1. Rb2AuCuTe2, (100) film, about 8 Å thick (on the ordered crystal's own axes), with K for the outermost Rb: HSE06 calculated band gap 2.17 eV
2. Ti$_{2}$CeO$_{6}$ (P$\bar{3}$1m), (11$\bar{2}$0) surface, 5.1 Å slab: HSE12 calculated band gap 4.14 eV [experimental value: bulk Ti2CeO6 (C2/m): band gap = 2.7 eV]
3. Ca2MnI6 (R-3): HISS calculated band gap 4.68 eV
4. CrW (Imma): r2SCAN calculated band gap 0.00 eV
5. CaNiSi2 (Cmcm), (001) surface, 3.9 Å film: HSE06 calculated band gap 0.00 eV
6. Co$_{2}$Hf$_{3}$Ge$_{3}$ (Cmcm): r2SCAN calculated band gap 0.00 eV
7. Sn$_{2}$La$_{5}$Ge (Pbam): HSE06 calculated band gap 0.00 eV
8. Al$_{5}$Cu$_{2}$Ni$_{2}$Co (P4mm): HSE06 calculated band gap 0.00 eV
9. InPtMg (I4mm), (100) surface, 5.2 Å slab: HSE06 calculated band gap 0.00 eV
10. InLa$_{8}$Mg$_{2}$ (C2/m), (001) surface, 7.6 Å slab: SOGGA calculated band gap 0.00 eV
11. Ag$_{6}$LaSr$_{2}$ (P6/mmm), (10$\bar{1}$0) surface, 7.1 Å slab: HSE06 calculated band gap 0.00 eV
12. Sc4SbTe3 (I4/mmm), (100) surface, 14.5 Å film: HISS calculated band gap 0.00 eV
13. RuSrGe$_{3}$ (P6$_{3}$/mmc), (10$\bar{1}$0) surface, 10.6 Å slab: HSE06 calculated band gap 0.00 eV
14. RuI$_{3}$ (R$\bar{3}$), sheet, thickness of 3 layers: LDA calculated band gap 0.00 eV
15. ZrScN$_{2}$ (R$\bar{3}$m): HISS calculated band gap 0.00 eV
16. MoTa (C2/m), (100) surface, 15.9 Å slab: HSE06 calculated band gap 0.00 eV
17. Ti$_{2}$GeO$_{6}$ (C222): HSE06 calculated band gap 5.44 eV
18. In$_{5}$Hf$_{2}$, (100) film, ~10 Å thick, outermost In replaced by Zn: PBEsol calculated band gap 0.00 eV
19. GaPdRu$_{2}$Sc$_{4}$ (R$\bar{3}$m): PBEsol calculated band gap 0.00 eV
20. CoRh (I4$_{1}$/amd), (110) surface, 5.1 Å slab: r²SCAN+rVV10 calculated band gap 0.00 eV
21. BaGaGeH (P3m1), (11-20) surface, 4.3 Å film: HSE06 calculated band gap 1.05 eV
22. MoSTe (Pmmn), sheet, 1L: MS-PBEl calculated band gap 1.31 eV
23. RuLaBa$_{2}$O$_{6}$ (Fm$\bar{3}$m): SOGGA (remark: not the ground state; doubtful: the gap is so narrow that the bands may be crossed or inverted) calculated band gap 0.07 eV
24. PtRu$_{6}$Nb$_{5}$ (Immm), (001) surface, 12.7 Å slab: HISS calculated band gap 0.00 eV
25. SrSnS2 (Cm), (010) surface, 11.7 Å film: HSE06 calculated band gap 2.08 eV
26. Zn$_{3}$Ni$_{2}$Hf$_{2}$ (C2/m), (100) surface, 12.3 Å slab: optPBE-vdW calculated band gap 0.00 eV
27. ordered YGa$_{2}$Sc$_{0.5}$Al$_{0.5}$N$_{4}$ (Amm2): HSE06 calculated band gap 2.73 eV
28. AlPd$_{2}$ScSr (I$\bar{4}$m2): PBEsol calculated band gap 0.00 eV
29. RhCu3 (I4/mmm): r2SCAN calculated band gap 0.00 eV
30. ordered LaZn$_{0.5}$Cd$_{0.5}$Si (C2): r2SCAN calculated band gap 0.00 eV
31. ordered Hf$_{0.5}$Zr$_{0.5}$As$_{0.5}$P$_{0.5}$ (P$\bar{3}$m1): HSE06 calculated band gap 0.00 eV
32. Ba2TaN3 (C2/c): HSE12s calculated band gap 3.02 eV